CaHOF [#31], (100) slab, 5.3 Å thick film by r²SCAN+rVV10 => calculated direct gap E<sub>g</sub>,dir 4.270 eV
Mg<sub>2</sub>Pb<sub>3</sub>S<sub>4</sub>Se [#166], (11-20) slab, 4.0 Å thick film by HSE => calculated direct gap E<sub>g</sub>,dir 3.200 eV
KLiCu<sub>2</sub>Cl<sub>4</sub> [#23], (001) slab, 12.0 Å thick film by HSE => calculated direct gap E<sub>g</sub>,dir 3.901 eV
Cd<sub>4</sub>HgSeTe<sub>4</sub> [#44], (100) slab, 9.1 Å thick film by HSE => calculated direct gap E<sub>g</sub>,dir 1.960 eV
Fr<sub>2</sub>NbSeBr<sub>5</sub> [#107] by HSE12 => calculated direct gap E<sub>g</sub>,dir 2.845 eV
Na<sub>2</sub>Li<sub>2</sub>PbSb<sub>2</sub>, (10-11)-cut slab, around 8 Å in thickness, indices relative to the ordered structure's axes, outermost Li exchanged for Ag by HSEsol => calculated direct gap E<sub>g</sub>,dir 0.949 eV
Sr<sub>2</sub>CdAs<sub>2</sub> [#36], (100) slab, 8.8 Å thick film by HSE => calculated direct gap E<sub>g</sub>,dir 0.910 eV
Cu<sub>2</sub>SnS<sub>3</sub> [#36], (100) slab, 17.0 Å thick film by r²SCAN => calculated direct gap E<sub>g</sub>,dir 0.338 eV
Cu<sub>2</sub>MoSe<sub>4</sub> [#121], ultrathin sheet, 3-layer stack by optB86b-vdW => calculated direct gap E<sub>g</sub>,dir 1.249 eV
PtSSe [#6], ultrathin sheet, 1-layer by r²SCAN+D3(BJ) => calculated direct gap E<sub>g</sub>,dir 1.724 eV
SrCaMgAsSb [Cmc21], (100) surface, 9.0 Å film by r²SCAN => calculated direct gap E<sub>g</sub>,dir 1.019 eV
RbLiBr<sub>2</sub> [#71], (100) slab, 8.5 Å thick film by HSE => calculated direct gap E<sub>g</sub>,dir 5.082 eV
Cs<sub>4</sub>KH<sub>5</sub>, (11-20)-cut slab, around 9 Å in thickness, indices relative to the ordered structure's axes, outermost Cs exchanged for Rb by GGA-PBEsol => calculated direct gap E<sub>g</sub>,dir 2.385 eV
Pb<sub>4</sub>CdS<sub>5</sub> [#87], (001) slab, 11.7 Å thick film by HISS => calculated direct gap E<sub>g</sub>,dir 2.483 eV
TlInF3 [C2/m] by LDA => calculated direct gap E<sub>g</sub>,dir 2.323 eV
Mg<sub>2</sub>HgZnS<sub>4</sub> [#156], (11-20) slab, 8.0 Å thick film by HSEsol => calculated direct gap E<sub>g</sub>,dir 3.010 eV